Calculated properties

Task: estimate the r2SCAN meta-GGA result for CrCo2Pt3 (#65).
Answer: Co–Pt nearest-neighbor distance 2.65 Å and Cr–Pt nearest-neighbor distance 2.69 Å

Q: What does r2SCAN meta-GGA give for CrRhP (Pnma)?
A: The Rh–P nearest-neighbor distance is 2.28 Å and the Cr–P nearest-neighbor distance is 2.54 Å.

Task: estimate the r2SCAN meta-GGA result for Rb2PbPu3O12 (#166).
Answer: Pu–O nearest-neighbor distance 1.82 Å, Pb–O nearest-neighbor distance 2.80 Å and Rb–O nearest-neighbor distance 2.84 Å

Task: estimate the r2SCAN+rVV10 result for C10H18AgN3O6 (#2).
Answer: O–H nearest-neighbor distance 0.97 Å, N–H nearest-neighbor distance 1.02 Å, C–H nearest-neighbor distance 1.08 Å, O–N nearest-neighbor distance 1.23 Å, C–O nearest-neighbor distance 1.25 Å and shortest C–C distance 1.38 Å